amorphous Te<sub>0.42</sub>Se<sub>0.23</sub>Si<sub>0.22</sub>In<sub>0.13</sub>; r2SCAN with HSE06's shift (remark: a learned potential made the glass); index of refraction at 1550 nm: 2.717
amorphous Te<sub>0.72</sub>Ga<sub>0.15</sub>Ge<sub>0.13</sub>; r2SCAN with HSE06's shift (remark: a learned potential made the glass); index of refraction at 1550 nm: 4.136
amorphous Ge<sub>0.32</sub>Se<sub>0.3</sub>S<sub>0.21</sub>Si<sub>0.17</sub>; r2SCAN with HSE06's shift (remark: a learned potential made the glass); index of refraction at 1550 nm: 2.881
amorphous S<sub>0.79</sub>Se<sub>0.16</sub>Ge<sub>0.05</sub>; r2SCAN with HSE06's shift (remark: a learned potential made the glass); index of refraction at 1550 nm: 2.111
amorphous Se<sub>0.46</sub>Ge<sub>0.34</sub>Te<sub>0.2</sub>; r2SCAN with HSE06's shift (remark: a learned potential made the glass); index of refraction at 1550 nm: 2.910
amorphous Te<sub>0.38</sub>As<sub>0.24</sub>Se<sub>0.23</sub>Ge<sub>0.15</sub>; r2SCAN with HSE06's shift (remark: a learned potential made the glass); index of refraction at 1550 nm: 3.568
amorphous Se<sub>0.91</sub>Si<sub>0.09</sub>; r2SCAN with HSE06's shift (remark: a learned potential made the glass); index of refraction at 1550 nm: 2.553
amorphous Se<sub>0.36</sub>Te<sub>0.3</sub>Ge<sub>0.27</sub>In<sub>0.07</sub>; r2SCAN with HSE06's shift (remark: a learned potential made the glass); index of refraction at 1550 nm: 3.509
amorphous Se<sub>0.89</sub>Ga<sub>0.11</sub>; r2SCAN with HSE06's shift (remark: a learned potential made the glass); index of refraction at 1550 nm: 2.740
amorphous Ge<sub>0.5</sub>Se<sub>0.29</sub>Te<sub>0.21</sub>; r2SCAN with HSE06's shift (remark: a learned potential made the glass); index of refraction at 1550 nm: 4.111
amorphous Se<sub>0.47</sub>Ge<sub>0.31</sub>Sb<sub>0.22</sub>; r2SCAN with HSE06's shift (remark: a learned potential made the glass); index of refraction at 1550 nm: 4.023
amorphous Te<sub>0.52</sub>As<sub>0.26</sub>Ge<sub>0.22</sub>; r2SCAN with HSE06's shift (remark: a learned potential made the glass); index of refraction at 1550 nm: 4.224
amorphous Ge<sub>0.46</sub>S<sub>0.4</sub>Te<sub>0.14</sub>; r2SCAN with HSE06's shift (remark: a learned potential made the glass); index of refraction at 1550 nm: 3.506
amorphous Sb<sub>0.6</sub>Se<sub>0.35</sub>As<sub>0.05</sub>; r2SCAN with HSE06's shift (remark: a learned potential made the glass); index of refraction at 1550 nm: 5.013
amorphous Sb25Sn13Ge11Te51; r2SCAN with HSE06's shift (remark: a learned potential made the glass); index of refraction at 1550 nm: 5.081
amorphous Se<sub>0.48</sub>Ge<sub>0.35</sub>As<sub>0.17</sub>; r2SCAN with HSE06's shift (remark: a learned potential made the glass); index of refraction at 1550 nm: 3.140